DFT results

r²SCAN run on CdMg2Te3 (Cc) finished: average distance from Mg to its 4 nearest neighbors = 2.798 angstrom